Computed values

At the r2SCAN+U with independent particles and r2SCAN+U's gap level, pseudobrookite cobalt dititanate shows a variation of the optical absorption onset with polarisation of 0.06 eV, a high-frequency dielectric constant ε∞ in the independent-particle approximation of 5.33, an abs. coeff. (589 nm) of 0.00 per μm and a theoretical maximum solar cell efficiency for a film 50 nm thick of 2.4 %.